Si(OH)(OtBu)3 adsorbed on bare Cu(111) (coverage 0.67 per nm², intact) was studied in r2SCAN+rVV10, where its E_def,surf equals 0.03 eV, its adsorbate deformation energy equals 0.17 eV, its interaction energy of the deformed adsorbate and surface equals -1.50 eV and its nonlocal vdW term of the adsorption energy equals -0.88 eV.
Within r2SCAN+rVV10, the band of the N-H stretch of weakly hydrogen-bonded NH2 bonded to Hf and Si (the lower in wavenumber of 2 such; one mode per cell) at the reacting site after the step N-HfCl3* + NH3 → N-HfCl2(NH2)* + HCl (earlier: HfCl4 binds at N-H and loses Cl as HCl) on (0001) surface of β-Si3N4 bearing 6.0 NH2 and 6.0 NH per square nanometer (1.5 nm² cell) (remark: not checked against measurements; the product may have lower forms) is found to have an absolute IR intensity A per cell (E-field perpendicular to the surface) of 33 km/mol.
a single Mg adatom on a clean TiN(111) slab terminated by Ti was studied in transition-state theory on RPBE with rev-vdW-DF2's prefactor (remark: the same calculation in r2SCAN+rVV10 missed its lab check on barriers; the program warned about an electronic state; the slab's magnetism may be an artefact; only a scale, as the barrier is under 3 kT), where its surface-diffusion hop rate per path, lowest-barrier direction, 25 °C equals 3.2e+11 s⁻¹, its surface-diffusion hop rate per path, lowest-barrier direction, 100 °C equals 4.7e+11 s⁻¹, its surface-diffusion hop rate per path, lowest-barrier direction, 250 °C equals 7.3e+11 s⁻¹ and its surface-diffusion hop rate per path, lowest-barrier direction, 400 °C equals 9.4e+11 s⁻¹.
Within DFT-LDA, polar orthorhombic Hf0.5Zr0.5O2 (space group 29) with cation-site Sc at 6.25% and compensating O vacancies on 1.56% of the O sublattice ((111) film at +1% biaxial strain, one quasi-random Hf15Zr15Sc2O63 cell) (remark: not checked against measurements) is found to have a calculated band gap Eg (counting any defect levels) of 3.46 eV.
Within r2SCAN+rVV10, a gain peak (mostly the antisymmetric C-H stretch of CH3 bonded to Si) in the infrared difference spectrum (after less before, reacting groups only, field normal to the surface, 20 cm-1 line width) of the step N-H* + SiMe3(NMe2) → N-SiMe3* + HNMe2 on (101) surface of α-cristobalite SiO2 with 4.9 NH2 groups per nm² (1.6 nm² cell) (remark: such values missed their lab check in r2SCAN+rVV10; one of several forms of this termination; the product may have lower forms) is found to have a harmonic frequency of 3096 cm-1.
Within GGA-PBEsol, the Σ19 (331)[1-10] symmetric tilt grain boundary in fluorite CoSi2 (remark: not checked against measurements; may include another fault beside the boundary; a lower structure may exist) is found to have a σGB (grain boundary energy) of 0.859 J/m^2.
Si-terminated Mo5Si3(110) with an adlayer of (CH3)3CN (1.01 nm² cell) was studied in rev-vdW-DF2, where its work function at a coverage of 4.0 per nm² equals 3.24 eV and its Bader net charge per adsorbed species (mean) at 4.0/nm² equals -1.30 e.
Within HSE06-D3(BJ)//r2SCAN+rVV10, the reaction Ge (adatom) + Si (top layer) → Ge (top layer) + Si (adatom) (an adatom's exchange into the top layer) on clean Si(001)-2×1, strained by −1.5% in its plane (2.29 nm² cell) (remark: not checked against measurements; a bare dimer is flat rather than buckled in some state) is found to have a reaction energy (ΔE_rxn) of 0.29 eV.
Interstitial C in diamond-cubic Ge (space group Fd-3m) (charge +1, 1 unpaired electron) was studied in PBEsol (partly with r2SCAN force constants) + T-matrix (remark: not checked against measurements; leaves out scattering by the defect's spin or reorientation; rough, as its electronic state depends on the k-points; the host's gap nearly or wholly closes in this functional; the force constants are rough; sensitive to a small gap between the defect's levels), where its resonance frequency for phonon scattering equals 1.5 THz.
Within RPBE ΔSCF on r2SCAN+rVV10 geometries, a C atom (bonded to 3 H and C) of intact adsorbed BuNH2 on bare (110)-oriented molybdenum surface (coverage 0.89 per nm²) (remark: not checked against measurements; the hole is probably overscreened in this small cell) is found to have a core-level C 1s binding-energy shift (relative to C bonded to 3 H and C in gaseous BuNH2, after adding the adsorbate-free surface's work function) of -1.10 eV.
the vapor-phase conversion of SiH2Cl2 and AlI3 into SiH2ClI and AlClI2 by exchange of ligands was studied in CCSD(T)//ωB97X-D3(BJ) (remark: not checked against measurements), where its ΔHr(T = 298 K) equals 7.5 kJ mol⁻¹.
An H atom (of a hydroxyl; nearest O at 0.987 and 1.95 Å; its O has Zn at 2.03 Å (which has 3 O), In at 2.26 Å (5 O), In at 2.27 Å (6 O)) at an O vacancy holding two H (charge +2; as one H on metal and a hydroxyl; the missing O was bonded to 3 In and 1 Zn; nearest metals In at 1.8 Å, Zn at 2.0 Å, In at 2.4 Å, In at 2.6 Å and Ga at 3.5 Å) in glassy InGaZnO4 was studied in LAK on r2SCAN geometries (remark: such values missed their lab check, which had only other elements; a learned potential made the glass; includes a lasting rearrangement of the glass), where its ²H quadrupole coupling constant C_Q equals 0.235 MHz and its quadrupolar asymmetry equals 0.01.